r²SCAN gives ZrZn11Ga [C2/m] a ΔE$_f$ of -0.12 eV atom⁻¹.